DFT results

w-aluminium nitride, As_Al, N↑ − N↓ equivalent to 1 μB at q = +1 and 0 μB at q = 0 | DFT-HSE06 (remark: one charge is never the lowest (negative U); such values missed their lab check) | Franck–Condon relaxation energy in charge state +1 after a vertical transition from charge state 0: 1.44 eV | Franck–Condon relaxation energy in charge state 0 after a vertical transition from charge state +1: 1.42 eV
rhombohedral perovskite lanthanum aluminum oxide, V_La, N↑ − N↓ equivalent to 2 μB at q = -1 and 1 μB at q = -2 | DD-r²SCAN (remark: from an extrapolated curve; such values missed their lab check) | Franck–Condon relaxation energy in charge state -1 after a vertical transition from charge state -2: 1.08 eV | SHR in charge state -1, from the geometry of charge state -2: 36
monoclinic gallia, Sb_Ga, Ga site, CN = 6 (O), d_avg = 2.00 Å, M = 0 μB (q = +2), 1 μB (q = +1) | DD-r²SCAN (remark: one charge is never the lowest (negative U); from an extrapolated curve; such values missed their lab check) | Franck–Condon relaxation energy in charge state +1 after a vertical transition from charge state +2: 1.20 eV | SHR in charge state +1, from the geometry of charge state +2: 25
hexagonal gallium mononitride, V_Ga–Al_Ga pair, N↑ − N↓ equivalent to 2 μB at q = -1 and 1 μB at q = -2 | DFT-HSE06 (remark: such values missed their lab check) | Franck–Condon relaxation energy in charge state -1 after a vertical transition from charge state -2: 0.53 eV | SHR in charge state -1, from the geometry of charge state -2: 12 | effective phonon frequency ħΩ for charge state -1 in the -1/-2 configuration coordinate diagram: 37 meV | Franck–Condon relaxation energy in charge state -2 after a vertical transition from charge state -1: 0.59 eV | SHR in charge state -2, from the geometry of charge state -1: 13 | effective phonon frequency ħΩ for charge state -2 in the -1/-2 configuration coordinate diagram: 40 meV